According to MS-B86bl, Rb2CuBr3Cl (Amm2) (remark: not the ground state) has a largest spin moment on one atom of 0.489 μB.